{"compound": "bare (100) facet of NiO", "system": "ligand transfer O* + SOCl2 → O-SOCl* + Cl*, which hands Cl to a top Ni atom (originally bonded to 5 O), periodic surface cell, 1.38 nm² in area", "method": "rev-vdW-DF2//r2SCAN+rVV10", "remark": "not checked against measurements; a higher saddle may lie on the way; a surface atom is also pulled from its site; the saddle covers only a later part of the step; the saddle may be that of another motion", "intrinsic barrier from the adsorbed state [eV]": 0.59}
{"compound": "In in place of Si near the interface of amorphous SiO2 atop amorphous InGaZnO4 in model 2", "system": "interface 1, depth 1.6 Å into a-SiO2, 4 oxygen neighbors", "method": "TASK", "remark": "one site in one model; shallow levels aren't counted", "thermodynamically stable charge state for all Fermi levels in the gap of amorphous InGaZnO4 [e]": -1}